Formula, Symmetry, Functional, Real permittivity ε′ at 633 nm, "Optical dielectric constant (imaginary part, 633 nm)"
BaAg7Al5, "Imm2, No. 44", r²SCAN, -13, 21
Y3Ni3Cu, "Cmcm, No. 63", r²SCAN, -1.4, 20
TiNiAl, "P-62m, No. 189", r²SCAN, -0.66, 27
TaTe3, "Cmcm, No. 63", r²SCAN+rVV10, 12, 14
ScHf3Mo8, "R3m, No. 160", r²SCAN, -0.42, 40
MAX-phase niobium gallium carbide, -, r²SCAN, 8.8, 17
BaPd2Pt, "R-3m, No. 166", r²SCAN, 1.6, 20
Y2TiRh5B2, "P4/mbm, No. 127", r²SCAN, 5.1, 17
Ni2CuAl2, "C2/c, No. 15", r²SCAN, -5.9, 15
Pd3AgZn, C2/m, r²SCAN, -7.2, 18
W2NiB2, "P4/mbm, No. 127", r²SCAN, 1.9, 27
HfSn2, "Cmcm, No. 63", r²SCAN, 4.8, 27
ScMgB4, "Immm, No. 71", r²SCAN, 1.5, 15
SrSnSb2, "I4/mcm, No. 140", r²SCAN+rVV10, 17, 21
CoNi, "R-3m, No. 166", r²SCAN, -11, 22
HfZrBi, "Pnma, No. 62", r²SCAN, 5.1, 20